When an ordered monolayer of the carboxylic acid C7HF5O2 (R-COOH → RCOO* + H*, R = pentafluorophenyl, H* on a surface anion) on clean wz-ZnO(10-10) surface (grafting density 2.98 molecules/nm², 1 per simulation cell) is calculated with rev-vdW-DF2 (remark: this kind of calculation missed its lab check), the ML thickness (top atom of uncoated substrate to top atom of film, leaving out H) is 6.4 Å. We ran rev-vdW-DF2 on an ordered monolayer of the thiol C4H10S (R-SH → RS* + ½ H2, R = butyl) on bare CoSi2(111), ending in a Si-Co-Si trilayer (grafting density 4.1 molecules/nm², 2 per simulation cell) (remark: this kind of calculation missed its lab check) and found that its ML thickness (top atom of uncoated substrate to top atom of film, leaving out H) is 5.7 Å. When an ordered monolayer of the phosphonic acid C6H7O3P (R-PO(OH)2 → RPO3H* + H*, R = phenyl, H* on a surface anion) on bare tetragonal SrTiO3(001), SrO-ended (grafting density 2.2 molecules/nm², 2 per simulation cell) is calculated with rev-vdW-DF2 (remark: this kind of calculation missed its lab check; protons moved, so the layer isn't quite the equation's product; includes a rearrangement of the surface), the ML thickness (top atom of uncoated substrate to top atom of film, leaving out H) is 6.5 Å. When an ordered monolayer of the phosphonic acid C11H23O3P (R-PO(OH)2 → RPO3H* + H*, R = undec-10-enyl, H* on a surface anion) on bare (-111)-oriented monoclinic ZrO2 surface (grafting density 4.51 molecules/nm², 2 per simulation cell) is calculated with rev-vdW-DF2 (remark: this kind of calculation missed its lab check; a proton has passed between the heads, so the equation gives their average form), the ML thickness (top atom of uncoated substrate to top atom of film, leaving out H) is 15.5 Å. We ran rev-vdW-DF2 on an ordered monolayer of the carboxylic acid C12H25NO2 (R-COOH → RCOO* + H*, R = 11-aminoundecyl, H* on a surface anion) on pristine (111) face of Cu2O (grafting density 3.23 molecules/nm², 1 per simulation cell) (remark: this kind of calculation missed its lab check; a non-stoichiometric surface may be more stable; protons moved, so the layer isn't quite the equation's product; includes a rearrangement of the surface) and found that its ML thickness (top atom of uncoated substrate to top atom of film, leaving out H) is 11.3 Å. We ran rev-vdW-DF2 on an ordered monolayer of the sulfonic acid C10H5F17O3S (R-SO3H → RSO3* + H*, R = 1H,1H,2H,2H-perfluorodecyl, H* on a surface anion) on bare (001)-oriented monoclinic HfO2 surface (grafting density 1.9 molecules/nm², 1 per simulation cell) (remark: this kind of calculation missed its lab check; includes a rearrangement of the surface) and found that its ML thickness (top atom of uncoated substrate to top atom of film, leaving out H) is 8.6 Å. We ran rev-vdW-DF2 on an ordered monolayer of the phosphonic acid C8H19O3P (R-PO(OH)2 → RPO3H* + ½ H2, R = octyl) on bare Ni(111) surface (grafting density 3.21 molecules/nm², 1 per simulation cell) (remark: this kind of calculation missed its lab check) and found that its ML thickness (top atom of uncoated substrate to top atom of film, leaving out H) is 9.1 Å. When an ordered monolayer of the sulfonic acid C4H10O3S (R-SO3H → RSO3* + ½ H2, R = butyl) on pristine (100) face of TiN (grafting density 3.74 molecules/nm², 1 per simulation cell) is calculated with rev-vdW-DF2 (remark: this kind of calculation missed its lab check), the ML thickness (top atom of uncoated substrate to top atom of film, leaving out H) is 6.5 Å. When an ordered monolayer of the sulfonic acid C6H6O3S (R-SO3H → RSO3* + ½ H2, R = phenyl) on bare Cu(100) surface (grafting density 5.26 molecules/nm², 2 per simulation cell) is calculated with rev-vdW-DF2 (remark: this kind of calculation missed its lab check), the ML thickness (top atom of uncoated substrate to top atom of film, leaving out H) is 7.0 Å. We ran rev-vdW-DF2 on an ordered monolayer of the phosphonic acid C8H19O3P (R-PO(OH)2 → RPO3* + H2, R = octyl) on bare Pt(111) surface (grafting density 5 molecules/nm², 1 per simulation cell) (remark: this kind of calculation missed its lab check) and found that its ML thickness (top atom of uncoated substrate to top atom of film, leaving out H) is 11.5 Å. We ran rev-vdW-DF2 on an ordered monolayer of the amine C4H11N (R-NH2 → RNH2*, R = butyl) on bare Ta(110) (4.35 molecules per nm², 1 per cell) (remark: this kind of calculation missed its lab check) and found that its ML thickness (top atom of uncoated substrate to top atom of film, leaving out H) is 6.7 Å. When an ordered monolayer of the amine C8H19N (R-NH2 → RNH2*, R = octyl) on pristine (100) face of MgO (grafting density 3.25 molecules/nm², 2 per simulation cell) is calculated with rev-vdW-DF2 (remark: this kind of calculation missed its lab check), the ML thickness (top atom of uncoated substrate to top atom of film, leaving out H) is 8.2 Å.